Ba2SnBi2 (P4/mbm), neutral vacancy on the tin sublattice (V_Sn), 30-atom cell, chemical potentials of the pure elements / rev-vdW-DF2 (remark: doubtful: it includes the strain energy of another functional's geometry) / defect formation energy: 0.59 eV
Sc6N5 (C2/m), neutral N vacancy (site 2 of 3), 33-atom cell, Sc-rich / r2SCAN meta-GGA / defect formation energy: 0.36 eV
TeAsI (P2_1/m), neutral arsenic on the iodine site (As_I), 24-atom cell, chemical potentials of the pure elements / vdW-DF3-opt1 (remark: doubtful: it includes the strain energy of another functional's geometry) / defect formation energy: 2.35 eV
ordered In0.125Ga0.875As0.375Sb0.625 (Pm), neutral vacancy on the arsenic sublattice (V_As) (site 2 of 3), 32-atom cell, chemical potentials of the pure elements / HSE06 hybrid DFT (remark: doubtful: it includes the strain energy of another functional's geometry) / defect formation energy: 2.79 eV
Si6Ge5Sn (Pm), neutral vacancy on the silicon sublattice (V_Si) (site 1 of 6), 24-atom cell, chemical potentials of the pure elements / HSE06 hybrid DFT (remark: doubtful: it includes the strain energy of another functional's geometry) / defect formation energy: 3.01 eV
CaAu4Ag2 (I4/mmm), neutral vacancy on the gold sublattice (V_Au), 28-atom cell, chemical potentials of the pure elements / r2SCAN meta-GGA / defect formation energy: 0.81 eV
Sr4TaTi3O12 (Im-3m), neutral vacancy on the titanium sublattice (V_Ti), 40-atom cell, chemical potentials of the pure elements / SevenNet-0 (machine-learned potential) / defect formation energy: 9.41 eV
Al6AsSb5 (Cm), neutral arsenic on the antimony site (As_Sb) (site 5 of 5), 48-atom cell, chemical potentials of the pure elements / GGA-PBEsol (remark: doubtful: it relaxed to a cell whose proportions differ from the given one's by over 8%) / defect formation energy: -0.47 eV